Simulation summary

When a neutral vacant Ca site in Ca2Zn6Si3 in P31m (33-atom host supercell) is calculated with PBEsol, the density of states N(E) averaged over approximately E_F ± 0.4 eV is 0.265 states/eV per atom.
When NbAlCo2 in I-4m2 is calculated with HSE06, the density of states N(E) averaged over approximately E_F ± 0.4 eV is 0.505 states/eV per atom.
When a neutral Ti vacancy in TiTaPt2Al4 in Pmm2 (32-atom cell) is calculated with PBEsol, the density of states N(E) averaged over approximately E_F ± 0.4 eV is 0.605 states/eV per atom.
We ran TASK on OsAl2B2 in P4/mbm and found that its density of states N(E) averaged over approximately E_F ± 0.4 eV is 0.198 states/eV per atom.